At the AFQMC on cohesion (with the RPA's size correction) level, Na2ZnBe2O4 (Cm, No. 8) shows an AFQMC cohesive energy of 4.48 eV per atom and a fraction of the cohesive energy due to electron correlation of 31 %.
At the AFQMC on cohesion (with the RPA's size correction) level, LiMoAsS (R3m, No. 160) shows an AFQMC cohesive energy of 4.48 eV per atom.
According to AFQMC on cohesion (with the RPA's size correction), Ge2B2O7 (C2, No. 5) has an AFQMC cohesive energy of 5.73 eV per atom and a fraction of the cohesive energy due to electron correlation of 33 %.
At the AFQMC on cohesion (with the RPA's size correction) level, YSc(BO3)2 (R-3, No. 148) shows an AFQMC cohesive energy of 7.06 eV per atom and a fraction of the cohesive energy due to electron correlation of 26 %.
According to AFQMC on cohesion (with the RPA's size correction), RaTe3 (P-421m, No. 113) has an AFQMC cohesive energy of 3.21 eV per atom and a fraction of the cohesive energy due to electron correlation of 53 %.
At the AFQMC on cohesion (with the RPA's size correction) level, CsTlO2 (I-42d, No. 122) shows an AFQMC cohesive energy of 3.25 eV per atom and a fraction of the cohesive energy due to electron correlation of 61 %.
At the AFQMC on cohesion (with the RPA's size correction) level, NaLiS (P63/mmc, No. 194) shows an AFQMC cohesive energy of 3.28 eV per atom and a fraction of the cohesive energy due to electron correlation of 31 %.
At the AFQMC on cohesion (with the RPA's size correction) level, magnesium cyanamide (MgCN2) (R-3m, No. 166) shows an AFQMC cohesive energy of 5.40 eV per atom and a fraction of the cohesive energy due to electron correlation of 38 %.
At the AFQMC on cohesion (with the RPA's size correction) level, Cs2As3 (Fmmm) shows an AFQMC cohesive energy of 2.60 eV per atom and a fraction of the cohesive energy due to electron correlation of 64 %.
At the AFQMC on cohesion (with the RPA's size correction) level, BaHg2(AsO4)2 (C2/m, No. 12) shows an AFQMC cohesive energy of 3.87 eV per atom and a fraction of the cohesive energy due to electron correlation of 52 %.
According to AFQMC on cohesion (with the RPA's size correction), LiCa2CuSeS2 (R3m, No. 160) has an AFQMC cohesive energy of 4.24 eV per atom and a fraction of the cohesive energy due to electron correlation of 32 %.
According to AFQMC on cohesion (with the RPA's size correction), ilmenite zinc metastannate has an AFQMC cohesive energy of 4.39 eV per atom and a fraction of the cohesive energy due to electron correlation of 45 %.
According to AFQMC on cohesion (with the RPA's size correction), Y2SnSe4 (R-3m, No. 166) has an AFQMC cohesive energy of 4.83 eV per atom and a fraction of the cohesive energy due to electron correlation of 35 %.
At the AFQMC on cohesion (with the RPA's size correction) level, rock-salt zinc oxide (Fm-3m, No. 225) shows an AFQMC cohesive energy of 3.74 eV per atom and a fraction of the cohesive energy due to electron correlation of 44 %. When ZnO (P63mc) is measured, the cohesive energy is 728.18 kJ/mol (atomisation enthalpy at 298 K).
According to AFQMC on cohesion (with the RPA's size correction), MgMo2N4 (R-3m) has an AFQMC cohesive energy of 5.67 eV per atom and a fraction of the cohesive energy due to electron correlation of 72 %.
At the AFQMC on cohesion (with the RPA's size correction) level, MgBe8C3N2 (P-3m1) shows an AFQMC cohesive energy of 4.98 eV per atom and a fraction of the cohesive energy due to electron correlation of 27 %.
According to AFQMC on cohesion (with the RPA's size correction), MgMoO4 (F-43m) has an AFQMC cohesive energy of 5.47 eV per atom and a fraction of the cohesive energy due to electron correlation of 48 %.
At the AFQMC on cohesion (with the RPA's size correction) level, ZnBe3Se4 (P-43m) shows an AFQMC cohesive energy of 3.74 eV per atom and a fraction of the cohesive energy due to electron correlation of 31 %.
At the AFQMC on cohesion (with the RPA's size correction) level, ZnZrN2 (I41/amd) shows an AFQMC cohesive energy of 5.33 eV per atom and a fraction of the cohesive energy due to electron correlation of 44 %.
At the AFQMC on cohesion (with the RPA's size correction) level, BeB2O4 (P21/m, No. 11) shows an AFQMC cohesive energy of 6.52 eV per atom and a fraction of the cohesive energy due to electron correlation of 26 %.
According to AFQMC on cohesion (with the RPA's size correction), MgScNH2 (P3m1, No. 156) has an AFQMC cohesive energy of 3.90 eV per atom and a fraction of the cohesive energy due to electron correlation of 36 %.
At the AFQMC on cohesion (with the RPA's size correction) level, ZnBe3O4 (I-42m, No. 121) shows an AFQMC cohesive energy of 5.50 eV per atom and a fraction of the cohesive energy due to electron correlation of 27 %.
According to AFQMC on cohesion (with the RPA's size correction), magnesium orthosilicate (Mg2SiO4) (Cmc21, No. 36) has an AFQMC cohesive energy of 5.62 eV per atom and a fraction of the cohesive energy due to electron correlation of 32 %.
At the AFQMC on cohesion (with the RPA's size correction) level, ZrSnO4 (Cmmm, No. 65) shows an AFQMC cohesive energy of 6.26 eV per atom and a fraction of the cohesive energy due to electron correlation of 37 %.
According to AFQMC on cohesion (with the RPA's size correction), CaMg2Ga2N4 (Cm, No. 8) has an AFQMC cohesive energy of 4.19 eV per atom and a fraction of the cohesive energy due to electron correlation of 46 %.
At the AFQMC on cohesion (with the RPA's size correction) level, boron oxide-II shows an AFQMC cohesive energy of 6.65 eV per atom and a fraction of the cohesive energy due to electron correlation of 27 %. As measured, B2O3 (phase not stated) has a cohesive energy of 3145.7 kJ/mol (298.15 K, enthalpy of atomisation at 298 K).
According to AFQMC on cohesion (with the RPA's size correction), MoAuGeP3 (R3m) has an AFQMC cohesive energy of 4.29 eV per atom and a fraction of the cohesive energy due to electron correlation of 72 %.
At the AFQMC on cohesion (with the RPA's size correction) level, MgBe4CN2 (R-3m) shows an AFQMC cohesive energy of 4.98 eV per atom and a fraction of the cohesive energy due to electron correlation of 31 %.
At the AFQMC on cohesion (with the RPA's size correction) level, AgZn2AlO4 (I-42m, No. 121) shows an AFQMC cohesive energy of 4.40 eV per atom and a fraction of the cohesive energy due to electron correlation of 37 %.
At the AFQMC on cohesion (with the RPA's size correction) level, ordered In0.25Al0.75N (Cm, No. 8) shows an AFQMC cohesive energy of 5.27 eV per atom and a fraction of the cohesive energy due to electron correlation of 39 %.
At the AFQMC on cohesion (with the RPA's size correction) level, yttrium oxycyanamide (Y2O2(CN2)) (P-3m1, No. 164) shows an AFQMC cohesive energy of 6.85 eV per atom and a fraction of the cohesive energy due to electron correlation of 31 %.
At the AFQMC on cohesion (with the RPA's size correction) level, ordered CuIn0.5Ga0.5S2 (I-42m, No. 121) shows an AFQMC cohesive energy of 3.83 eV per atom and a fraction of the cohesive energy due to electron correlation of 45 %.